r2SCAN ΔSCF on r2SCAN+rVV10 geometries predicts that a surface Ti atom (bonded to 8 Si, and to Cl of the adsorbate; 0.1 Å above the adsorbate-free surface's top heavy atom; one of 2 alike) beside reacted SOCl2 (split into S (on Si and Ti), O (on Si and Ti) and 2 × Cl (on Ti)) on clean (001) face of TiSi2 in the C54 structure (θ = 0.64 nm⁻²) (remark: its lab check passed, but had no case like this; the thin slab distorts; the surface is metastable, as it has a lower form; its calibration, in a metal, may not carry over; other products may be lower) has a Ti 2p3/2 core-level binding energy relative to E_F (calibrated against one experimental peak) of 454.22 eV.
r2SCAN ΔSCF on r2SCAN+rVV10 geometries gives a surface Ti atom (bonded to H and 9 Ti; 0.1 Å below the adsorbate-free surface's top heavy atom; one of 2 alike) beside reacted SiMe3Cl (split into C3H7Si (on Ti), 2 × H (on Ti) and Cl (on Ti)) on clean (0001) surface of titanium (θ = 0.84 nm⁻²) (remark: its lab check passed, but had no case like this; other products may be lower) a Ti 2p3/2 core-level binding energy relative to E_F (calibrated against one experimental peak) of 453.59 eV, a Ti 2p3/2 binding energy shift relative to the substrate peak of -0.14 eV, a Ti 2p3/2 CLS in the initial-state approximation, relative to the substrate peak of -0.01 eV and a final-state term of ΔE_B(Ti 2p3/2) relative to the substrate peak of -0.13 eV.
PBEsol ΔSCF on r2SCAN+rVV10 geometries gives a surface Ti atom (bonded to 2 F and 4 O, and to O of the adsorbate; 1.4 Å below the adsorbate-free surface's top heavy atom) beside intact adsorbed iPrOH on fluorinated anatase TiO2 (101), terminal F density 5.2 nm⁻², bridging F density 5.2 nm⁻² (θ = 0.86 nm⁻²) (remark: its lab check passed, but had no case like this; its calibration, in a metal, may not carry over; less sure, as electrons probably drifted into a level that the hole pulls down; functionals disagree widely; less sure for a transition metal in a compound) a BE(Ti 2p3/2) relative to E_vac of the surface prior to adsorption (single-line experimental calibration) of 465.26 eV.
r2SCAN ΔSCF on r2SCAN+rVV10 geometries predicts that a surface Ti atom (bonded to 5 N and H; 0.2 Å below the adsorbate-free surface's top heavy atom) beside the adsorbed product of the step Ta(NtBu)(NEt2)3 → Ta(NtBu)(NEt2)2* + NEt2* on bare TiN(100) (coverage 0.86 per nm²) (remark: its lab check passed, but had no case like this; its calibration, in a metal, may not carry over; the product may have lower forms) has a Ti 2p3/2 core-level binding energy relative to E_F (calibrated against one experimental peak) of 454.70 eV.